DFT results

compound; space group; system; functional; remark; result
θ-Al2O3; C2/m, No. 12; vacancy-vacancy pair (v_O–v_Al), charge +1, spin 1, on the Al site with 4 O at a mean 1.77 Å and the O site with 3 Al at a mean 1.83 Å, about C1 symmetry, nucleus: Al with 4 O at 1.75 to 1.79 Å, 3.41 Å from the atom with the most spin; hybrid DFT (HSE06); -; "e²qQ/h of ²⁷Al -7.49 MHz; asymmetry parameter of the electric-field-gradient (EFG) tensor 0.28; spin density integrated over the atom's Voronoi cell -0.003 electrons; site-projected net spin of s character (PAW sphere) -0.002 electrons; integrated p spin density inside the atomic PAW sphere -0.003 electrons; integrated d spin density inside the atomic PAW sphere 0.001 electrons"
wurtzite AlN; P63mc; C on Al's site, charge 0, spin 1/2, about Cs symmetry, nucleus: Al with 4 N at 1.87 to 2.00 Å, 3.08 Å from the atom with the most spin, mean of 2 alike; r2SCAN on HSE06 geometries; the sign means little, as η is near 1; e²qQ/h of ²⁷Al 5.15 MHz